Simulation summary

Within HSE06, ordered Ba₀.₅Ca₀.₅AgBi [P-3m1, No. 164] is found to have a theoretical band gap Eg of 0.0 eV.

Within r2SCAN, TlBi(CO3)2 [C2/c] is found to have an average QTAIM charge of Tl of 0.86 e, an average QTAIM charge of Bi of 2.15 e, an average QTAIM charge of C of 2.34 e and an average QTAIM charge of O of -1.28 e.